1. clean W(110) surface, inhibitor layer of phenylphosphonic acid (bound by PhPO3H2 → PC6H6O3* + ½ H2), supercell area of 1.48 nm²: RPBE//r²SCAN+rVV10 (remark: r2SCAN+rVV10 missed its lab check on layers' densities and losses) saturation coverage, until sites run out or further molecules gain over 2.0 eV less than the first 2.0 molecules per nm²
2. methylated a-SiO2 (SiOCH model) with 2.8 Si-CH3 and 1.4 OH per nm², inhibitor layer of 1,3-dimethylimidazol-2-ylidene (bound by IMe + H* → C5H9N2*), supercell area of 1.45 nm²: HSE06-D3(BJ)//r²SCAN+rVV10 (remark: r2SCAN+rVV10 missed its lab check on layers' densities and losses; one more molecule would fit; one patch of a glass that a learned potential made; the slab may have a lower form; this layer may not form) saturation coverage, until sites run out or further molecules gain over 0.7 eV less than the first 1.4 molecules per nm²
3. non-crystalline TiO2 with 4.1 surface OH groups per square nanometer, inhibitor layer of acetic acid (bound by AcOH + OH* → C2H3O2* + H2O), supercell area of 1.46 nm²: optB88-vdW//r²SCAN+rVV10 (remark: r2SCAN+rVV10 missed its lab check on layers' densities and losses; one patch of a glass that a learned potential made) saturation coverage, until sites run out or further molecules gain over 1.0 eV less than the first 4.1 molecules per nm²
4. amorphous Si3N4 with 4.3 × 10¹⁴ F/cm² and 4.3 × 10¹⁴ NH/cm², inhibitor layer of butanethiol (bound by BuSH → C4H9S* + H*, opening a bond of the surface), supercell area of 1.16 nm²: optB88-vdW//r²SCAN+rVV10 (remark: r2SCAN+rVV10 missed its lab check on layers' densities and losses; one patch of a glass that a learned potential made; sensitive to the site; the slab has a lower form; this layer may not form) saturation coverage, until sites run out or further molecules gain over 1.1 eV less than the first 1.7 molecules per nm²
5. amorphous HfO2 with 6.7 OH per nm², inhibitor layer of butanethiol (bound by BuSH + OH* → C4H9S* + H2O), 1.19 nm² cell: ωB97M-V//r²SCAN+rVV10 (remark: r2SCAN+rVV10 missed its lab check on layers' densities and losses; one patch of a glass that a learned potential made) saturation coverage, until sites run out or further molecules gain over 0.6 eV less than the first 3.3 molecules per nm²
6. bare Cu(111), inhibitor layer of trimethoxy(propyl)silane (bound by Si(nPr)(OMe)3 → SiC6H15O3* + ½ H2), 1.48 nm² cell: RPBE//r²SCAN+rVV10 (remark: r2SCAN+rVV10 missed its lab check on layers' densities and losses; the full layer is bonded otherwise than a lone molecule; the full layer is unfavourable at 200 °C and 100 Pa; this layer may not form) saturation coverage, until sites run out or further molecules gain over 0.5 eV less than the first 1.3 molecules per nm²
7. clean Mo(110) surface, inhibitor layer of CF3COOH (bound by CF3COOH → C2OF3* + O* + ½ H2), supercell area of 1.54 nm²: r²SCAN+rVV10 (remark: this method missed its lab check on layers' densities and losses; the first product reacted further) saturation coverage, until sites run out or further molecules gain over 2.0 eV less than the first 3.9 molecules per nm²
8. clean Ru(0001) surface, inhibitor layer of pinacolborane (bound by HBpin → BC6H12O2* + ½ H2), supercell area of 1.57 nm²: r²SCAN+rVV10 (remark: this method missed its lab check on layers' densities and losses) saturation coverage, until sites run out or further molecules gain over 1.6 eV less than the first 2.5 molecules per nm²